Simulation summary

compound, space group, functional, bulk modulus K [GPa]
CaBiPO6, P312, MACE-MPA-0 (machine-learned potential), 105
B4P2BiSb, "P-4m2, no. 115", PET-OMat-S (machine-learned potential), 114